Computed values

With r2SCAN+rVV10, we obtain for a top Ni atom (originally bonded to 5 Cl) carrying 1 OH (the surface has 1 Cl fewer) on NiCl$_2$(10$\bar{1}$4) facet (1.44 nm² supercell) a Bader charge of the Ni atom of 1.16 e, a total Bader charge of the ligands of -0.60 e, an outward displacement of the Ni atom of -0.18 Å, a length of the Ni atom's shortest bond to the surface of 2.31 Å and a number of the Ni atom's remaining bonds to the surface of 4.